Task: estimate the HSE result for Cs2ZrSe3 [Cmcm].
Answer: unit cell dimension a 13.37 angstrom, lattice constant b 9.564 angstrom and length of lattice vector c 7.177 angstrom

Task: estimate the WC result for a Zn-for-In substitution (ZnIn) in Sc3AuIn2 [P4/mmm] (on 1 of 8 sublattice sites).
Answer: N(E) within ~0.4 eV of EF 0.848 states/eV per atom

Q: What does GGA-PBEsol give for a neutral Mo vacancy (VMo) in Ti3Mo2Cu [P4/mmm] (24-atom supercell)?
A: The N(E) within ~0.4 eV of EF is 1.125 states/eV per atom.

Task: estimate the SevenNet-l3i5 (machine-learned potential) result for Ir6Pt4NiPd [P-1].
Answer: average volume per atom 14.7 A^3/atom

Task: estimate the HISS result for a Zr-for-Ca substitution (ZrCa) in CaLaAl2Si2 [P-3m1] (on 1 of 4 sublattice sites).
Answer: N(E) within ~0.4 eV of EF 0.259 states/eV per atom

Task: estimate the HISS result for a Li-for-Ag substitution (LiAg) in LaYAgZn [F-43m] (on 1 of 8 sublattice sites).
Answer: N(E) within ~0.4 eV of EF 0.691 states/eV per atom

Q: What does GGA-PBEsol give for ScTlGeBr6 [P312]?
A: The average volume per atom is 33.1 A^3/atom.

Task: estimate the HSE result for a (110) slab of ScAgZn2 [F-43m] (film thickness 11.3 Å).
Answer: work function φ 3.99 eV

Q: What does r2SCAN+SOC give for a (001) slab of ScPtAg [P4/nmm] (film thickness 8.7 Å)?
A: The N(E) within ~0.2 eV of EF is 0.723 states/eV per atom.

Task: estimate the r²SCAN result for BaCo2Si2 [I4/mmm].
Answer: N(E) within ~0.4 eV of EF 0.414 states/eV per atom

Task: estimate the GGA-PBEsol result for Fe8Co2Si [C2/m].
Answer: minimum interatomic distance 2.402 angstrom

Task: estimate the LAK result for Zr3Ti3Ge2P [P-62m].
Answer: theoretical band gap Eg 0.00 eV

Task: estimate the rVV10 result for a C-for-N substitution (CN) (3-fold site) in h-W2N3 (on 1 of 24 sublattice sites).
Answer: N(E) within ~0.4 eV of EF 0.410 states/eV per atom

Q: What does mBEEF give for a neutral O vacancy (VO) (site 1 of 5) in CoBiAsO5 [P-1] (pure-element reservoirs, 32-atom supercell) (remark: doubtful: it includes the strain energy of another functional's geometry)?
A: The ΔEf is 2.63 eV.

Q: What does MS1 give for the (110) surface of Ba2AuP [Fm-3m] (16.5 Å film)?
A: The theoretical minimum direct band gap is 0.893 eV.

Q: What does HSE give for a (110) film of LuCd (about 13 Å thick)?
A: The N(E) within ~0.2 eV of EF is 0.568 states/eV per atom.

Task: estimate the r²SCAN result for a (100) slab of Ba3GeO [Pnma] (film thickness 11.3 Å).
Answer: mean nearest-neighbour distance 2.797 angstrom, distance between the top and bottom atomic planes of the slab 10.37 angstrom and minimum interatomic distance 2.520 angstrom

Q: What does HSE give for Y8Si3Ge5O28 [P1]?
A: The Debye temperature ΘD from the average sound velocity is 526.7 K.

Task: estimate the r2SCAN+rVV10 result for La2AgSi [P21/m].
Answer: N(E) within ~0.2 eV of EF 0.973 states/eV per atom

Task: estimate the r2SCAN+rVV10 result for an Au-for-Ga substitution (AuGa) (2-fold site) in FeGa3 [P42/mnm] (x_Au = 4.17%) (remark: doubtful).
Answer: total magnetic moment per cell 1.999 μB and maximum local spin moment 1.395 μB

Task: estimate the PET-OMAD-S (machine-learned potential) result for Be2Zn5Hg3Te10 [Pm].
Answer: E_f -0.28 eV per atom

Task: estimate the MACE-MPA-0 (machine-learned potential) result for a (10-11) slab of Fe3Ga2 [R-3m] (film thickness 8.3 Å).
Answer: surface energy σ 1.43 J m⁻²

Q: What does GGA-PBEsol give for a (0001) slab of NbCo2Ni [R-3m] (film thickness 12.3 Å)?
A: The surface energy σ is 3.09 J m⁻².

Q: What does PET-MAD-S 1.6 (machine-learned potential) give for Tl8Ga [C2/m]?
A: The average volume per atom is 29.4 A^3/atom.